MnAsO4 (C2/c) (element: Mg) was studied in the filling of voids (a learned potential's choice of filling), where its moles of Mg atoms taken up per mole of host formula units equals 0.5.